Compound	Case	Method	Remark	Result
atomic Cl adsorbed on α-quartz SiO2(0001) with 9.7 geminal silanols per nm²	adsorbate density 0.70 nm^-2	r2SCAN+rVV10	this method missed its lab check	adsorption energy (negative if bound) -0.42 eV; adsorption energy (against half a free Cl2 molecule) 0.89 eV
SiH4 on Si(100)-(2×1) bearing an OH–H pair on every dimer in the same-side (non-alternating) arrangement along the row	intact molecule, surface coverage 0.85 nm^-2	RPA+rSE@PBEsol//r2SCAN+rVV10	not checked against measurements	adsorption energy (negative if bound) -0.28 eV